First-principles data

We ran r2SCAN on a (10-12) slab of Mn2Co3Al intermetallic (P-3m1) and found that its E_vac − E_F is 4.6 eV.
We ran r2SCAN on a (001) slab of KSrBi2 intermetallic (P4/mmm) and found that its E_vac − E_F is 1.4 eV.